formula & symmetry & theory & remark & formation energy per atom [eV/atom] \\
\hline
SnSSe & P3m1, trigonal & r²SCAN & doubtful: it includes the strain energy of another functional's geometry & -0.4 \\
Y2Sc3InAs6 & Cm & GGA-PBE & - & -1.1 \\
Ge2SSe & P4/mmm & revTPSS & - & -0.2 \\
TaPdGe & P4/nmm & GGA-PBE & - & -0.2 \\